[rev-vdW-DF2] Br2 adsorbed on a bare CoSi2(111) slab with a Si-Co-Si surface trilayer, coverage 0.91 per nm², reacted: split into 2 × Br (on Co and Si), 1 Br-Br bond opened: shortest bond from adsorbate Br to surface Co = 2.54 Å